DFT results

formula & symmetry & case & functional & out-of-plane strain ε⊥ for the (110) orientation [%] \\
\hline
CdZn₃Se₄ & P4̄m2 & biaxial ε∥ = +1.5%, (110) plane & HSE06 & -1.854 \\
ZnAl₂Se₄ & I4̄2m & biaxial ε∥ = +2%, (110) plane & HSE06 & -0.641 \\
ScGaAlN₃ & I4mm & biaxial ε∥ = +4.5%, (110) plane & HSE06 & -3.234 \\
Ag₅BrI₄ & I4/mmm & biaxial ε∥ = +2%, (110) plane & r²SCAN & -1.927 \\
Ba₂SrLa₃Ca₆ & I4mm & biaxial ε∥ = -1.5%, (110) plane & r²SCAN & 1.649 \\
ZrNbSn & I4/mmm & biaxial ε∥ = +1%, (110) plane & r²SCAN & -0.373 \\
ZnO & I4cm & biaxial ε∥ = -3%, (110) plane & r²SCAN & 2.614 \\
LaPtAs & I41md & +1.5% biaxial strain in the (110) plane & r²SCAN & -1.470 \\
Ag2ZnSnS4 & I-42m & -1% biaxial strain in the (110) plane & HSE06 & 0.893 \\
Co₂HfSi₂ & I4/mmm & biaxial ε∥ = +2%, (110) plane & r²SCAN & -1.026 \\